DFT results

NaCl-type AgI, +1.6% biaxial strain in the (001) plane
functional: PET-OMAD-S+D3(BJ) (machine-learned potential)
strain energy per atom: 3.867 meV atom⁻¹
mean in-plane stress σ∥ (positive = tensile): 1.454 GPa